Calculated properties

| crystal | symmetry | case | theory | remark | result |
|---|---|---|---|---|---|
| PbSi2Ge3 | Imm2 | - | r2SCAN | - | density of states within about 0.4 eV of the Fermi energy 0.065 states/eV per atom |
| WMo2VS8 | Pmm2 | neutral V-on-Mo antisite (site 2 of 2), 24-atom cell | LDA | doubtful | density of states within about 0.4 eV of the Fermi energy 0.363 states/eV per atom |
| TiNbGe4 | F222 | tantalum dopant on a titanium site, 16.7% Ta-doped | r2SCAN | - | density of states within about 0.4 eV of the Fermi energy 0.340 states/eV per atom |
| La3Si2 | P4/mbm | - | PBE | - | density of states within about 0.4 eV of the Fermi energy 1.047 states/eV per atom |
| WGeSi | I4mm | neutral vacant tungsten site, 27-atom supercell | revPBE | doubtful: the average over energy may be far from the value at the Fermi level itself, and can even change the other way | density of states within about 0.4 eV of the Fermi energy 0.193 states/eV per atom |
| ordered Si3.5Ge1.5C2 | R3m | phosphorus dopant on a carbon site (site 4 of 4), 8.33% P-doped | PBE+D3(BJ) | - | density of states within about 0.4 eV of the Fermi energy 0.225 states/eV per atom |
| Ta3Al5 | Pmmm | neutral Al vacancy (site 1 of 4), 32-atom cell | PBEsol | - | density of states within about 0.4 eV of the Fermi energy 0.495 states/eV per atom |
| MoReS2Te2 | Imm2 | - | r2SCAN | - | density of states within about 0.4 eV of the Fermi energy 0.378 states/eV per atom |
| HgBa2CuO4 | P4/mmm | antimony dopant on a mercury site, 1-in-4 replacement | PBEsol | doubtful | density of states within about 0.4 eV of the Fermi energy 0.173 states/eV per atom |
| Zr4Nb2C3N3 | P-3m1 | - | TPSS | - | density of states within about 0.4 eV of the Fermi energy 0.293 states/eV per atom |
| CoNi3Si8 | Pmmm | Zn substituting for Ni (site 2 of 2), 1 in 6 | PBEsol | - | density of states within about 0.4 eV of the Fermi energy 0.293 states/eV per atom |
| HfZrTiN3 | P3m1 | neutral vacant titanium site, 24-atom supercell | PBEsol | - | density of states within about 0.4 eV of the Fermi energy 0.301 states/eV per atom |
| Ru2Co3Si5 | P4/mmm | neutral antisite cobalt on the silicon sublattice (site 3 of 3), 40-atom supercell | r2SCAN | - | density of states within about 0.4 eV of the Fermi energy 0.293 states/eV per atom; spin polarization around the Fermi energy -6.99 %; net μ_spin per cell 12.77 μ_B; highest spin moment of any atom 1.622 μ_B |
| PtInGa | F-43m | silver dopant on an indium site, 1-in-8 replacement | optB88-vdW | - | density of states within about 0.4 eV of the Fermi energy 0.398 states/eV per atom |
| BiSbMnFeO6 | R3 | - | MS2 | doubtful: the run may have ended in a false, metastable or unconverged electronic or spin state | density of states within about 0.4 eV of the Fermi energy 0.435 states/eV per atom; spin polarization around the Fermi energy -20.53 %; highest spin moment of any atom 3.054 μ_B |
| WMo2TaN4 | P-6m2 | - | LDA | - | density of states within about 0.4 eV of the Fermi energy 0.342 states/eV per atom |
| PbSiGe2 | R3m | tin dopant on a lead site, 1-in-7 replacement | PBEsol | - | density of states within about 0.4 eV of the Fermi energy 0.158 states/eV per atom |
| CoCuGa3 | P3m1 | iridium dopant on a cobalt site, 1-in-6 replacement | LDA | - | density of states within about 0.4 eV of the Fermi energy 0.329 states/eV per atom |
| TaMoSe4 | P-6m2 | neutral antisite selenium on the molybdenum sublattice, 24-atom supercell | LDA | - | density of states within about 0.4 eV of the Fermi energy 0.520 states/eV per atom |
| MgIn | Amm2 | - | SCAN | - | density of states within about 0.4 eV of the Fermi energy 0.414 states/eV per atom |
| SnPt3S2Se6 | P3m1 | neutral vacant selenium site (site 5 of 6), 36-atom supercell | r2SCAN+D3(BJ) | - | density of states within about 0.4 eV of the Fermi energy 0.177 states/eV per atom |
| Ta2NbN3 | Pmc21 | neutral vacant niobium site, 24-atom supercell | optB88-vdW | - | density of states within about 0.4 eV of the Fermi energy 0.249 states/eV per atom |
| HfTaNb2C4 | P4mm | - | PBEsol | - | density of states within about 0.4 eV of the Fermi energy 0.312 states/eV per atom |
| TaWN2 | Pmm2 | - | PBEsol | - | density of states within about 0.4 eV of the Fermi energy 0.388 states/eV per atom |
| bcc Fe | Im-3m | substitutional platinum dopant, 1-in-32 replacement | revPBE | - | density of states within about 0.4 eV of the Fermi energy 0.894 states/eV per atom; spin polarization around the Fermi energy 16.79 %; net μ_spin per cell 72.3 μ_B; highest spin moment of any atom 2.380 μ_B |
| Mo4BCP2 | P-3m1 | - | PBEsol | - | density of states within about 0.4 eV of the Fermi energy 0.671 states/eV per atom |
| Mo3FeAl2 | P4mm | - | PBEsol | - | density of states within about 0.4 eV of the Fermi energy 0.748 states/eV per atom; spin polarization around the Fermi energy 3.97 %; highest spin moment of any atom 0.895 μ_B |
| NaHg2SI | P4/mmm | - | r2SCAN | doubtful | density of states within about 0.4 eV of the Fermi energy 0.147 states/eV per atom |
| HfZr2Ti2N5 | Cm | - | SCAN | - | density of states within about 0.4 eV of the Fermi energy 0.363 states/eV per atom |
| Ti2HfCN2 | Immm | bismuth dopant on a titanium site, doped with 10% bismuth, biaxially strained by -0.8% in the ordered crystal's own (100) plane | PBE | - | density of states within about 0.4 eV of the Fermi energy 0.300 states/eV per atom |
| CaGaGe | P63/mmc | - | PBE | - | density of states within about 0.4 eV of the Fermi energy 0.191 states/eV per atom |
| NbMoS4 | Cm | Te substituting for S (site 3 of 4), 1 in 24 | rVV10 | - | density of states within about 0.4 eV of the Fermi energy 0.550 states/eV per atom |